DFT results

With HSE06, we obtain for Ag4Hf2S4TeSe (No. 8) a ΔE_mix vs. C2/m Ag2HfS2Se and C2/m Ag2HfS2Te of 9.660 meV atom⁻¹.